Calculated properties

crystal; space group; system; method; remark; result
KRhSeS; C2/m; -; PBEsol+DMFT; -; "largest lasting moment of a d shell in the paramagnet 0.032 μB; largest instantaneous moment of a d shell 1.162 μB"
Co6BSn2; Fm-3m; (111) surface, 4.3 Å film; PBEsol+DMFT; -; "largest lasting moment of a d shell in the paramagnet 0.862 μB; largest instantaneous moment of a d shell 1.588 μB; mass enhancement of the quasiparticles 2.743"
MnCo4; I4/m; -; PBEsol+DMFT; -; "largest lasting moment of a d shell in the paramagnet 2.983 μB; largest instantaneous moment of a d shell 3.319 μB"
MnPt3O8; -; neutral Pt vacancy in a sheet, 36-atom cell; PBEsol+DMFT; not the ground state; "largest lasting moment of a d shell in the paramagnet 3.013 μB; largest instantaneous moment of a d shell 3.211 μB"